When the elementary step Al(CH3)2Cl* → Al(CH3)Cl* + CH3* on the Al/Ni termination of NiAl(110) in the presence of 22.4 preadsorbed Ni atoms/nm² (0.94 nm² cell) is calculated with harmonic transition-state theory on optB88-vdW//rev-vdW-DF2 (remark: the same calculation in rev-vdW-DF2 missed its lab check on clean surfaces' barriers; the surface itself rearranges; may be too fast, as any rise to the separated fragments isn't counted), the log10 of the reaction probability per gas-surface collision at 300 °C is 0.0.